Computed values

When monoclinic Al2Au2U (C2/m, No. 12) is calculated with r2SCAN, the largest local moment is 2.52 Bohr magnetons, the magnetic polarization J is 0.32 T and the unsigned degree of spin polarisation at EF is 24 %.

We ran r2SCAN on tetragonal Ir5OsCoRe (P4/nmm, No. 129) and found that its largest local moment is 2.09 Bohr magnetons, its magnetic polarization J is 0.00 T, its unsigned degree of spin polarisation at EF is 0.0 % and its energy change from FM to the most stable non-FM ordering is -9.3 meV per magnetic atom.

We ran r2SCAN+rVV10 on orthorhombic GdSb2 (Cmce, No. 64) and found that its largest local moment is 7.09 Bohr magnetons, its magnetic polarization J is 0.00 T, its unsigned degree of spin polarisation at EF is 0.0 % and its energy change from FM to the most stable non-FM ordering is -11 meV per magnetic atom.

When tetragonal Al4RhMn3 (P4/mmm, No. 123) is calculated with r2SCAN, the largest local moment is 3.17 Bohr magnetons, the magnetic polarization J is 0.95 T, the unsigned degree of spin polarisation at EF is 23 % and the energy change from FM to the most stable non-FM ordering is 7 meV per magnetic atom.

We ran r2SCAN+rVV10 on tetragonal RuSr2O3Cl (P4/nmm, No. 129) (remark: the magnetic order is undecided) and found that its largest local moment is 0.59 Bohr magnetons, its magnetic polarization J is 0.11 T, its unsigned degree of spin polarisation at EF is 100 % and its energy change from FM to the most stable non-FM ordering is 0.0 meV per magnetic atom.

When EuIr3P (P4/nmm) is calculated with r2SCAN, the largest local moment is 6.53 Bohr magnetons, the magnetic polarization J is 0.84 T, the unsigned degree of spin polarisation at EF is 44 % and the energy change from FM to the most stable non-FM ordering is 8.6 meV per magnetic atom.

We ran r2SCAN+U on rhombohedral FeNa4O2F3 (R-3m, No. 166) and found that its largest local moment is 4.05 Bohr magnetons, its magnetic polarization J is 0.52 T and its energy change from FM to the most stable non-FM ordering is 12 meV per magnetic atom.

We ran r2SCAN+U+rVV10 on orthorhombic MnKO2 (Cmc21, No. 36) and found that its largest local moment is 3.33 Bohr magnetons, its magnetic polarization J is 0.00 T and its energy change from FM to the most stable non-FM ordering is -42.4 meV per magnetic atom.

When hexagonal Os2LiCsO6 (P63/mmc, No. 194) is calculated with r2SCAN, the largest local moment is 0.84 Bohr magnetons, the magnetic polarization J is 0.00 T and the energy change from FM to the most stable non-FM ordering is -104 meV per magnetic atom.

When trigonal PdCo2Cl6 (P-3m1, No. 164) is calculated with r2SCAN+U (remark: the magnetic order is undecided), the largest local moment is 2.68 Bohr magnetons, the magnetic polarization J is 0.23 T and the energy change from FM to the most stable non-FM ordering is -1 meV per magnetic atom.

We ran r2SCAN on cubic Al3Eu (Pm-3m, No. 221) and found that its largest local moment is 6.69 Bohr magnetons, its magnetic polarization J is 0.00 T, its unsigned degree of spin polarisation at EF is 0.0 % and its energy change from FM to the most stable non-FM ordering is -47 meV per magnetic atom.

When BaMn2GeTe (I4mm) is calculated with r2SCAN+rVV10, the largest local moment is 3.97 Bohr magnetons, the magnetic polarization J is 0.00 T and the energy change from FM to the most stable non-FM ordering is -292 meV per magnetic atom.

We ran r2SCAN on tetragonal Fe4ScP2 (P42/mnm, No. 136) and found that its largest local moment is 2.61 Bohr magnetons, its magnetic polarization J is 1.27 T, its unsigned degree of spin polarisation at EF is 44 % and its energy change from FM to the most stable non-FM ordering is 37 meV per magnetic atom.

When LaEuIr4 (F-43m) is calculated with r2SCAN, the largest local moment is 6.68 Bohr magnetons, the magnetic polarization J is 0.65 T, the unsigned degree of spin polarisation at EF is 65 % and the energy change from FM to the most stable non-FM ordering is 21 meV per magnetic atom.

When monoclinic Co3Te2O10 (C2/m, No. 12) is calculated with r2SCAN+U+rVV10, the largest local moment is 2.57 Bohr magnetons, the magnetic polarization J is 0.00 T and the energy change from FM to the most stable non-FM ordering is -5.7 meV per magnetic atom.

When orthorhombic FeKBr4 (Pnma, No. 62) is calculated with r2SCAN+rVV10, the largest local moment is 3.77 Bohr magnetons, the magnetic polarization J is 0.00 T and the energy change from FM to the most stable non-FM ordering is -8 meV per magnetic atom.